Hf on nitride planes Al·Ga·Al·Al·Ga·Al·Al·Ga·Al·Al on GaN at −1% strain, In in channel plane 2 by our DFT code (PBE) (remark: planes in order from the GaN) => areal carrier density 14.8 10¹²/cm², averaged barrier height φ_avg 1.16 eV, minimum intralayer buckling δ_min of the nitride planes 0.59 Å, depth of the electron gas 3.58 Å, energy splitting between quantized subbands 0.936 eV
NO4PSr3 (Fmm2, no. 42), compare: mixture by DFT (LDA) => LDA equilibrium volume 13.48 Å3/atom, LDA formation energy -2.805 eV atom⁻¹
rock-salt CaTe (Fm-3m) by r2SCAN+rVV10 => density 4.35 g/cm³, signed distance to the hull of all other phases (positive above) -998 meV atom⁻¹, E_coh per atom 4.29 eV atom⁻¹; vs measured: density = 4.33 g/cm³ (B1), cohesive energy = 662 kJ/mol (heats of formation)
⅓ CF3 + ⅓ CH3 + ⅓ CN on Ge(111) by DFT-PBEsol (remark: counted from the hydrogen-terminated face) => change in surface stress -0.644 N/m
Ga2HgS3Se(2 0 1) surface (P1, no. 1) by r2SCAN+rVV10 => IE (semilocal DFT) 6.82 eV, electron affinity Eea calculated with a semilocal XC functional 4.90 eV
Ni6Ge2Si (P-62m) by a learned potential, harmonic, on a structure that the potential relaxed and DFT didn't => lowest Γ-point optical phonon frequency from a machine-learned potential (negative if imaginary) 134 cm-1, ML-potential frequency of the top Gamma-point phonon excluding the LO shift 442 cm-1, lowest phonon frequency at cell-doubling wavevectors from a machine-learning potential (negative if imaginary) 48 cm-1, MLIP minimum phonon frequency ω_min (negative if imaginary, otherwise 0) 0 cm-1, maximum phonon frequency (machine-learning potential) 483 cm-1, ⟨ωph⟩ (ML potential) 210 cm-1
Mg–As in Ga32In4N36 by VASP (PBE+U) => defect level position above Ev 0.8492 eV, decimal logarithm of the coefficient of hole capture -8.97 cm³/s, peak temperature in deep level transient spectroscopy 429 K, radiative electron-capture coefficient Cn 0.410 10⁻¹³ cm³/s
PPt6Sn2 (I4/mmm, no. 139) by DFT-r2SCAN => magnetic moment 0.0 μ_B/atom
Ni2SmSn2(0 0 1) surface (P4/nmm, no. 129) by RPBE => DFT-RPBE adsorption energy E_ads of H -0.03 eV, DFT-RPBE adsorption energy E_ads of N 0.03 eV, RPBE adsorption energy of H relative to that of N -0.06 eV
double perovskite MgO6Pb2Te (Fm-3m, no. 225) by r2SCAN+rVV10 => enthalpy of formation -1.7 eV atom⁻¹
PbPdTl(1 1 0) surface (F-43m, no. 216) by r2SCAN+rVV10 => E_surf 0.8 J/m2
Si: silicon with 3 Si removed, in charge state −1, structure f1a4c1 by our DFT code (PBEsol) => E − E_initial -0.73 eV
perovskite-type BInSc3(2 2 1) surface by r2SCAN+rVV10 => E_surf 1.6 J/m2
P2Pd2Rb (I4/mmm, no. 139) by DFT-PBE => enthalpy of formation -0.5 eV atom⁻¹
B6Co15Ni8 (Fm-3m, no. 225) by DFT-r2SCAN => density 8.45 g/cm³, signed distance to the hull of all other phases (positive above) 31 meV atom⁻¹, E_coh per atom 5.14 eV atom⁻¹, electronic density of states at the Fermi level N(EF) 0.51 per eV per atom
AgMgNaSr(0 0 1) surface (P4/nmm, no. 129) by PET-MAD (on structures that it relaxed, not DFT) => MLIP activation barrier Ea for NH3 dissociation from the gas phase at MLIP-optimized geometries 0.33 eV, energy barrier for NH3(ads) dissociation from a machine learning force field (MLFF), with structures optimised by the same model 0.96 eV